DFT results

NaBeCrSe3 (Cmcm) was studied in DFT (r2SCAN), where its formation energy equals -0.98 eV/atom.
Within r2SCAN+rVV10 shifted to the HSE06 gap, Pd(NH3)4Cl2·4NH3 (P21/c) is found to have a refractive index at long wavelengths of 1.58, an electronic permittivity of 2.48, a refractive index at 589 nm of 1.59, a birefringence at long wavelengths of 0.021, a birefringence at 589 nm of 0.023 and a Abbe number of 50.
KCaBe2(BO3)2F (P-31c) was studied in hybrid DFT (HSE06), where its theoretical least direct gap equals 7.26 eV and its theoretical band gap with spin-orbit coupling equals 7.13 eV.
Within DFT (r2SCAN), LiCe2Ir4Si3 (P-4m2) is found to have a sizes of spin moments (with spin-orbit coupling, Ce) of 0.68 μB and a net spin moment (with spin-orbit coupling) of 1.67 μB per formula unit.